Formula  Symmetry  Method  Imaginary part of the dielectric constant due to interband transitions at 3 eV  Imaginary part of the dielectric constant due to interband transitions at 5 eV
Mg-Pd-Al compound Mg5PdAl  No. 123  DFT (r2SCAN)  6.7  2.0